At the DFT (r2SCAN) level, BaSrGeSe$_4$ in Pm, monoclinic (remark: doubtful: the cell and its end members may not have kept one structure) shows a formation energy referenced to the P21/m phases of Ba$_2$GeSe$_4$ and Sr$_2$GeSe$_4$ of 8.910 meV atom⁻¹.

According to hybrid DFT (HSE06), Ba$_3$SrGe$_2$Se$_8$ in Pm, monoclinic (remark: doubtful: it includes the strain energy of another functional's geometry) has a formation energy referenced to the P21/m phases of Ba$_2$GeSe$_4$ and Sr$_2$GeSe$_4$ of -3.487 meV atom⁻¹.